Computed values

At the r2SCAN level, β-Ga2O3 (C2/m) with Bi on 8.33% of the Ga sites (3.2×10²¹ cm⁻³) (periodic array of neutral dopants, site beside 6 O, at the undoped r2SCAN lattice, no spin-orbit coupling) (remark: not checked against measurements; the conduction band edge is ill-defined) shows an energy of the lowest split conduction-band-edge level in the doped crystal relative to the undoped edge of -2.143 eV, a fraction of conduction-band-edge spectral weight in the lowest of the split levels of 37 %, a ΔE of the second-lowest split CBM level (doped minus undoped) of 0.747 eV and a spectral weight of the second-lowest level formed by splitting of the conduction band edge Ec of 57 %.